| Compound | Symmetry | Case | Method | Remark | Smallest-magnitude principal value of the ²⁷Al hyperfine tensor [MHz] | Intermediate-magnitude principal value of the ²⁷Al hyperfine tensor [MHz] | ²⁷Al principal hyperfine constant Aii (largest in magnitude) [MHz] |
|---|---|---|---|---|---|---|---|
| aluminium nitride | - | boron-carbon pair (BAl–CN), charge 0, spin 1/2, about C1 symmetry, nucleus: Al with 3 N at 1.87 to 1.91 Å and 1 C at 2.02 Å, 2.02 Å from the atom with the most spin | hybrid DFT (HSE06) | the isotropic part lacks core polarization | -4.22 | -5.71 | 14.3 |
| alpha-aluminium oxide | #167 | iridium on the aluminum site (IrAl), charge -3, spin 1/2, about C1 symmetry, nucleus: Al with 3 O at 1.79 to 1.81 Å, 2.34 Å from the atom with the most spin | hybrid DFT (HSE06) | this charge is never the stable one; the isotropic part lacks core polarization | -11.3 | -12.5 | -13.0 |